Within r2SCAN, Sc3Zn4Sn2 (C2/m) is found to have an interband contribution to ε2 at 3 eV of 16 and an interband contribution to ε2 at 5 eV of 10.